{"formula": "Mn4ScN5", "sg": "I4/m", "xc": "DFT-r2SCAN", "magnetization M [μB/atom]": 0.00}
{"formula": "V2W(21-30) slab", "sg": "P-3m1", "xc": "DFT-r2SCAN", "workfunction [eV]": 4.44}
{"formula": "RhPt4(101) slab", "sg": "I4/m", "xc": "DFT-r2SCAN", "workfunction [eV]": 5.07}
{"formula": "Zn2NiRe2TeO14", "sg": "P-31c", "xc": "r2SCAN+rVV10", "ρ_calc [g/cm3]": 6.05, "formation energy with respect to competing phases [meV per atom]": 16}
{"formula": "Ba4Cu3ReO12", "sg": "I4/mmm", "xc": "r2SCAN+U", "remark": "the magnetic order is undecided", "maximum magnetic moment on an individual atom [μ_B]": 0.72, "saturation magnetization [T]": 0.09, "magnitude of the spin polarization at the Fermi level [%]": 100}
{"formula": "CsCa3Nb8O16", "sg": "P2/c", "xc": "DFT-r2SCAN", "ρ_calc [g/cm3]": 5.51, "formation energy with respect to competing phases [meV per atom]": 16, "atomization energy per atom [eV atom⁻¹]": 6.54, "electronic density of states at the Fermi level N(E_F) [per eV per atom]": 0.08}
{"formula": "Ti12Rh8Au5(001) slab", "sg": "I4/mmm", "case": "slab: large", "xc": "DFT-r2SCAN", "H adsorption energy (r2SCAN) [eV]": 0.36}
{"formula": "Pb3Ge2Se6", "sg": "R-3c", "case": "(01-15) surface", "xc": "DFT-r2SCAN", "specific surface energy [J m⁻²]": 0.21}
{"formula": "KBa14LaSc16O40", "sg": "Pm", "xc": "DFT-r2SCAN", "E_f [eV atom⁻¹]": -3.41}
{"formula": "NiIn", "sg": "C2/m", "xc": "DFT-r2SCAN", "computed E_g [eV]": 0.00}
{"formula": "Bi3AsO6", "sg": "C2/m", "xc": "DFT-HSE06", "computed E_g [eV]": 2.89}
{"formula": "ZrNb7In20", "sg": "Amm2", "xc": "DFT-r2SCAN", "remark": "+0.66 eV on another face", "r²SCAN adsorption energy difference ΔE_H* − ΔE_N* [eV]": 0.27}
{"formula": "CaFe5O9", "sg": "P2_1/c", "xc": "r2SCAN+U", "magnetization M [μB/atom]": 0.00}
{"formula": "Sn6Ge16IrTaO48", "sg": "P1", "xc": "r2SCANh", "computed band gap including spin-orbit coupling [eV]": 1.74, "ρ_calc [g/cm3]": 5.30, "formation energy with respect to competing phases [meV per atom]": 91}
{"formula": "K3Gd3O5NH(010) slab", "sg": "Cmc2_1", "xc": "DFT-r2SCAN", "specific surface energy [J m⁻²]": 0.73}
{"formula": "CdMnSiO5", "sg": "C2/c", "xc": "DFT-r2SCAN", "ρ_calc [g/cm3]": 5.32, "formation energy with respect to competing phases [meV per atom]": 35, "atomization energy per atom [eV atom⁻¹]": 5.11}
{"formula": "Pt2AlSi", "sg": "Pmn2_1", "xc": "DFT-r2SCAN", "E_f [eV atom⁻¹]": -0.90}
{"formula": "wurtzite GeSi", "sg": "P6_3mc", "xc": "DFT-HSE06", "computed E_g [eV]": 0.97, "experiment": "Si0.5Ge0.5 (alloy, amorphous): optical gap 1.43 eV (film, hydrogenated a-Si,Ge:H, about 50 at.% Ge, magnetron sputtered, Tauc plot)"}
{"formula": "Ca4SiTe2", "sg": "Pnma", "xc": "DFT-r2SCAN", "rigidity modulus [GPa]": 21, "Young's modulus [GPa]": 52}
{"formula": "CF2 (PTFE)", "sg": "Pnma", "xc": "r2SCAN+rVV10", "bulk modulus [GPa]": 30}
{"formula": "Ag2Si2O5", "sg": "I4/mcm", "xc": "DFT-r2SCAN", "rigidity modulus [GPa]": 12, "Young's modulus [GPa]": 34}
{"formula": "h-gallium(II) telluride", "xc": "r2SCAN+rVV10", "ρ_calc [g/cm3]": 5.41, "atomization energy per atom [eV atom⁻¹]": 3.18, "experiment": "GaTe (monoclinic, C2/m): density 5.44 g/cm³"}
{"formula": "GaOF", "sg": "Pmmn", "xc": "optB86b-vdW", "ρ_calc [g/cm3]": 5.21, "formation energy with respect to competing phases [meV per atom]": 52}
{"formula": "Ba2Rh2Al", "sg": "Immm", "xc": "DFT-r2SCAN", "volume [Å³/atom]": 25.6}
{"formula": "Ba4Zr3TiO12", "sg": "I4mm", "case": "neutral Ti vacancy, Ti-rich", "xc": "DFT-r2SCAN", "E_f [eV]": 14.85}
{"formula": "C14 HfAl2", "sg": "P63/mmc", "case": "(20-21) surface", "xc": "DFT-r2SCAN", "specific surface energy [J m⁻²]": 1.78}
{"formula": "Ba2NiPtO6", "sg": "P2_1/m", "xc": "r2SCAN+U, for its lowest face", "surface formation energy per unit area [J m⁻²]": 0.60, "ionization potential of the surface [eV]": 3.83}
{"formula": "Se2S(11-1) slab", "sg": "C2", "xc": "r2SCAN+rVV10", "specific surface energy [J m⁻²]": 0.23}
{"formula": "CaMgIrCu3", "sg": "R3m", "xc": "DFT-r2SCAN", "E_f [eV atom⁻¹]": -0.25}
{"formula": "LiSrGaN2", "sg": "P2_1/c", "xc": "DFT-r2SCAN", "E_f [eV atom⁻¹]": -0.74}
{"formula": "Sc4Mo12N21(001) slab", "sg": "Cm", "xc": "DFT-PBEsol", "specific surface energy [J m⁻²]": 2.03}
{"formula": "Cr4C3", "sg": "Cmmm", "xc": "DFT-r2SCAN", "computed E_g [eV]": 0.19}